HSE06 predicts that modified spinel magnesium orthosilicate (ε_biax = +2.4% in the (001) plane) has a theoretical smallest direct gap of 6.379 eV. In the lab, unstrained Mg2SiO4 (forsterite, Pnma) shows a band gap of 8.7 eV (300 K, normal-incidence specular reflectance).